DFT results

Formula	Space group	System	Functional	Remark	Shortest Nb–Al bond length at peak stress among bonds present in the unstrained crystal [Å]	Longest Nb-Al distance at maximum stress among pairs that are neighbours in the undeformed lattice [Å]	Minimum Al–Al distance at maximum stress among atoms that are neighbors in the unstrained crystal [Å]	Length of the longest original Al–Al bond at the stress maximum [Å]
NbAl3	I4/mmm	D022 structure, under a constant hydrostatic pressure of 8 GPa, in tension along [100], other stresses relaxed, stress and strain counted from the hydrostatic state	r²SCAN	past the first instability in r2SCAN	2.73	3.03	2.76	3.00